Calculated properties

r2SCAN+rVV10 run on α-cristobalite SiO2(101) with 4.9 single silanols per nm², reaction O-Ge(OMe)3* + Se(SiMe3)2 → O-Ge(OMe)2(Se(SiMe3))* + SiMe3(OMe) (ligand swap with a co-reactant; following O-H* + Ge(OMe)4 → O-Ge(OMe)3* + MeOH; the grafted Ge is bonded to one O of the surface), 1.63 nm² cell (remark: charges from the smooth valence density) finished: Bader atomic charge on the reacting Ge centre at the saddle point = 2.23 e, Bader atomic charge on the reacting O centre at the saddle point = -1.27 e, Bader atomic charge on the reacting Se centre at the saddle point = -0.93 e, Bader atomic charge on the reacting Si centre at the saddle point = 2.71 e